DFT results

Task: estimate the LAK on r2SCAN geometries result for an H atom (neighbours Zn at 1.54 Å (which has 3 O), In at 2.20 Å (5 O); nearest O at 2.34 and 2.42 Å) at an O vacancy holding one H (charge -1; as H on metal; the missing O was bonded to 1 In, 2 Ga and 1 Zn; nearest metals Ga at 1.3 Å, In at 1.7 Å, Zn at 2.7 Å, Ga at 3.1 Å and Zn at 3.3 Å) in amorphous oxide with a metal composition of In:Ga:Zn = 2:1:3 (remark: such values missed their lab check, which had only other elements; a learned potential made the glass; metals trap two of the electrons, and in HSE06 such forms are almost never as stable as charge +1).
Answer: ²H quadrupole coupling constant C_Q 0.070 MHz and electric field gradient asymmetry parameter 0.24

Q: What does HSE06 on r2SCAN geometries give for an H atom (neighbours Ga at 1.53 Å (which has 3 O); nearest O at 2.40 and 2.64 Å) at interstitial H (charge -1; as H on metal; nearest metals Ga at 1.5 Å, In at 3.0 Å, Ga at 3.2 Å, Ga at 3.4 Å and Ga at 3.5 Å) in amorphous InGaZnO4 of low density (4.75 g/cm³) (remark: such values missed their lab check, which had only other elements; a learned potential made the glass; usually not the lowest form at this charge)?
A: The ²H quadrupole coupling constant C_Q is 0.077 MHz and the electric field gradient asymmetry parameter is 0.04.

Task: estimate the LAK on r2SCAN geometries result for an H atom (of a hydroxyl; nearest O at 0.983 and 1.86 Å; its O has In at 2.11 Å (which has 6 O), In at 2.24 Å (6 O)) at interstitial H (charge -1; as a hydroxyl; nearest metals In at 2.4 Å, In at 2.5 Å, Ga at 2.9 Å, Ga at 2.9 Å and In at 3.1 Å) in amorphous oxide with a metal composition of In:Ga:Zn = 4:2:3 (remark: such values missed their lab check, which had only other elements; a learned potential made the glass; it may ionize in a larger cell; metals trap two of the electrons, and in HSE06 such forms are almost never as stable as charge +1; includes a lasting rearrangement of the glass).
Answer: ²H quadrupole coupling constant C_Q 0.238 MHz and electric field gradient asymmetry parameter 0.12

Q: What does r²SCAN give for an H atom (of a hydroxyl; nearest O at 0.969 and 2.38 Å; its O has Ga at 1.92 Å (which has 4 O), Ga at 2.22 Å (5 O), In at 2.47 Å (4 O)) at interstitial H (charge -1; as a hydroxyl; nearest metals Ga at 2.4 Å, Ga at 2.5 Å, In at 2.7 Å, Ga at 2.8 Å and In at 3.0 Å) in amorphous In-Ga oxide (In:Ga = 3:1) (remark: such values missed their lab check, which had only other elements; a learned potential made the glass; it may ionize in a larger cell; metals trap two of the electrons, and in HSE06 such forms are almost never as stable as charge +1; includes a lasting rearrangement of the glass)?
A: The ²H quadrupole coupling constant C_Q is 0.295 MHz and the electric field gradient asymmetry parameter is 0.01.

Task: estimate the LAK on r2SCAN geometries result for an H atom (neighbours Zn at 1.70 Å (which has 3 O), Zn at 1.75 Å (3 O); nearest O at 2.55 and 2.65 Å) at interstitial H (charge -1; as H on metal; nearest metals Zn at 1.7 Å, Zn at 1.7 Å, Zn at 2.9 Å, Ga at 3.0 Å and Zn at 3.3 Å) in amorphous oxide with a metal composition of In:Ga:Zn = 1:3:6 (remark: such values missed their lab check, which had only other elements; a learned potential made the glass; usually not the lowest form at this charge; includes a lasting rearrangement of the glass).
Answer: ²H quadrupole coupling constant C_Q 0.062 MHz and electric field gradient asymmetry parameter 0.17

Q: What does HSE06 on r2SCAN geometries give for an H atom (of a hydroxyl; nearest O at 0.976 and 2.20 Å; its O has Zn at 2.01 Å (which has 5 O), Zn at 2.05 Å (4 O), Zn at 2.12 Å (5 O)) at an O vacancy holding two H (charge +2; as one H on metal and a hydroxyl; the missing O was bonded to 4 Zn; nearest metals Zn at 2.0 Å, Zn at 2.3 Å, Zn at 2.3 Å, Zn at 2.3 Å and Zn at 3.5 Å) in amorphous oxide with a metal composition of In:Ga:Zn = 1:1:4 (remark: such values missed their lab check, which had only other elements; a learned potential made the glass)?
A: The ²H quadrupole coupling constant C_Q is 0.269 MHz and the electric field gradient asymmetry parameter is 0.04.

Q: What does HSE06 on r2SCAN geometries give for an H atom (of a hydroxyl; nearest O at 0.966 and 2.13 Å; its O has Zn at 1.96 Å (which has 4 O), In at 2.13 Å (6 O)) at interstitial H (charge -1; as a hydroxyl; nearest metals Zn at 2.4 Å, In at 2.5 Å, Zn at 2.6 Å, In at 2.6 Å and Zn at 2.8 Å) in amorphous In-Zn mixed oxide with a molar In-to-Zn ratio of 1:3 (remark: such values missed their lab check, which had only other elements; a learned potential made the glass; metals trap two of the electrons, and in HSE06 such forms are almost never as stable as charge +1; includes a lasting rearrangement of the glass)?
A: The ²H quadrupole coupling constant C_Q is 0.296 MHz and the electric field gradient asymmetry parameter is 0.06.

Task: estimate the LAK on r2SCAN geometries result for an H atom (of a hydroxyl; nearest O at 0.988 and 1.78 Å; its O has Ga at 1.95 Å (which has 3 O), In at 2.15 Å (6 O)) at interstitial H (charge -1; as a hydroxyl; nearest metals Ga at 2.4 Å, In at 2.7 Å, In at 2.8 Å, Ga at 3.1 Å and Zn at 3.4 Å) in amorphous oxide with a metal composition of In:Ga:Zn = 1:3:2 (remark: such values missed their lab check, which had only other elements; a learned potential made the glass; metals trap two of the electrons, and in HSE06 such forms are almost never as stable as charge +1).
Answer: ²H quadrupole coupling constant C_Q 0.224 MHz and electric field gradient asymmetry parameter 0.06

Task: estimate the HSE06 on r2SCAN geometries result for an H atom (neighbours Ga at 1.56 Å (which has 3 O); nearest O at 2.53 and 2.62 Å) at interstitial H (charge -1; as H on metal; nearest metals Ga at 1.6 Å, Zn at 2.4 Å, Ga at 3.0 Å, Ga at 3.2 Å and Zn at 3.3 Å) in amorphous Ga-Zn mixed oxide with a molar Ga-to-Zn ratio of 1:1 (remark: such values missed their lab check, which had only other elements; a learned potential made the glass; usually not the lowest form at this charge).
Answer: ²H quadrupole coupling constant C_Q 0.071 MHz and electric field gradient asymmetry parameter 0.08

Q: What does r²SCAN give for an H atom (neighbours In at 1.80 Å (which has 4 O), In at 2.29 Å (5 O); nearest O at 2.64 and 2.67 Å) at an O vacancy holding two H (charge +2; as one H on metal and a hydroxyl; the missing O was bonded to 2 In, 1 Ga and 1 Zn; nearest metals In at 1.6 Å, Ga at 2.4 Å, In at 2.5 Å, Zn at 2.8 Å and In at 3.7 Å) in amorphous oxide with a metal composition of In:Ga:Zn = 4:1:1 (remark: such values missed their lab check, which had only other elements; a learned potential made the glass)?
A: The ²H quadrupole coupling constant C_Q is 0.050 MHz and the electric field gradient asymmetry parameter is 0.18.

Task: estimate the r²SCAN result for an H atom (neighbours Zn at 1.66 Å (which has 4 O), In at 2.01 Å (5 O); nearest O at 2.66 and 2.69 Å) at an O vacancy holding one H (charge -1; as H on metal; the missing O was bonded to 2 In and 2 Zn; nearest metals Zn at 2.0 Å, In at 2.3 Å, In at 2.4 Å, Ga at 2.5 Å and Zn at 2.6 Å) in amorphous oxide with a metal composition of In:Ga:Zn = 3:1:1 (remark: such values missed their lab check, which had only other elements; a learned potential made the glass; it may ionize in a larger cell; metals trap two of the electrons, and in HSE06 such forms are almost never as stable as charge +1).
Answer: ²H quadrupole coupling constant C_Q 0.045 MHz and electric field gradient asymmetry parameter 0.56

Q: What does LAK on r2SCAN geometries give for an H atom (neighbours In at 1.90 Å (which has 5 O), In at 1.98 Å (4 O); nearest O at 2.52 and 2.56 Å) at interstitial H (charge -1; as H on metal; nearest metals In at 1.9 Å, In at 2.0 Å, Ga at 3.2 Å, Ga at 3.3 Å and In at 3.3 Å) in amorphous oxide with a metal composition of In:Ga:Zn = 2:1:1 (remark: such values missed their lab check, which had only other elements; a learned potential made the glass; usually not the lowest form at this charge; the sign means little, as η is near 1)?
A: The ²H quadrupole coupling constant C_Q is 0.032 MHz and the electric field gradient asymmetry parameter is 0.97.

Q: What does r²SCAN give for an H atom (of a hydroxyl; nearest O at 0.973 and 2.29 Å; its O has In at 2.22 Å (which has 5 O), In at 2.28 Å (6 O), In at 2.42 Å (5 O)) at interstitial H (charge +1; as a hydroxyl; nearest metals In at 2.6 Å, In at 2.8 Å, In at 2.9 Å, In at 3.0 Å and Ga at 3.1 Å) in amorphous oxide with a metal composition of In:Ga:Zn = 2:2:1 (remark: such values missed their lab check, which had only other elements; a learned potential made the glass)?
A: The ²H quadrupole coupling constant C_Q is 0.276 MHz and the electric field gradient asymmetry parameter is 0.03.

Q: What does HSE06 on r2SCAN geometries give for an H atom (of a hydroxyl; nearest O at 0.986 and 1.91 Å; its O has In at 2.23 Å (which has 6 O), In at 2.28 Å (6 O), In at 2.29 Å (6 O)) at interstitial H (charge +1; as a hydroxyl; nearest metals In at 2.9 Å, In at 2.9 Å, In at 2.9 Å, In at 3.1 Å and In at 3.1 Å) in In$_2$O$_3$ with an amorphous structure (remark: such values missed their lab check, which had only other elements; a learned potential made the glass)?
A: The ²H quadrupole coupling constant C_Q is 0.233 MHz and the electric field gradient asymmetry parameter is 0.02.

Q: What does r²SCAN give for an H atom (neighbours Zn at 1.73 Å (which has 3 O), In at 1.95 Å (5 O); nearest O at 2.72 and 2.74 Å) at an O vacancy holding two H (charge +2; as one H on metal and a hydroxyl; the missing O was bonded to 4 In and 1 Zn; nearest metals Zn at 2.0 Å, In at 2.3 Å, In at 2.6 Å, In at 2.7 Å and In at 2.8 Å) in amorphous In-Zn mixed oxide with a molar In-to-Zn ratio of 5:1 (remark: such values missed their lab check, which had only other elements; a learned potential made the glass)?
A: The ²H quadrupole coupling constant C_Q is 0.044 MHz and the electric field gradient asymmetry parameter is 0.60.

Q: What does r²SCAN give for an H atom (neighbours Ga at 1.55 Å (which has 3 O), Zn at 1.97 Å (4 O); nearest O at 2.44 and 2.79 Å) at an O vacancy holding one H (charge -1; as H on metal; the missing O was bonded to 2 Ga and 1 Zn; nearest metals Ga at 1.6 Å, Zn at 2.0 Å, In at 3.0 Å, Zn at 3.2 Å and Zn at 3.4 Å) in amorphous In-Ga-Zn oxide (In:Ga:Zn = 1:1:2) (remark: such values missed their lab check, which had only other elements; a learned potential made the glass; it may ionize in a larger cell; metals trap two of the electrons, and in HSE06 such forms are almost never as stable as charge +1; includes a lasting rearrangement of the glass)?
A: The ²H quadrupole coupling constant C_Q is 0.080 MHz and the electric field gradient asymmetry parameter is 0.11.